DFT results

monoclinic Sn(SeO3)2 (tin(IV) selenite) in P2_1/c, start: r²SCAN; G₀W₀@r2SCAN; G0W0-corrected r2SCAN minimum direct band gap: 6.32 eV; difference between the direct and fundamental band gaps (G0W0 from r2SCAN): 0.27 eV